{"compound": "initially bare Mo(110), then modified (added H: 4.8 per nm²)", "system": "recoil ejection of Mo from the surface, kick along the outward normal to the Mo atom, which has 10 Mo-Mo and 2 Mo-H bonds to the surface and lies 1.10 Å below the highest atom, 0.84 nm² cell at 0 K", "method": "r²SCAN molecular dynamics", "remark": "not checked against measurements", "estimated outward kinetic energy of the ejected Mo atom after a recoil of 8.122 eV [eV]": 0.30, "estimated outward kinetic energy of the ejected Mo atom after a recoil of 10.78 eV [eV]": 3.04}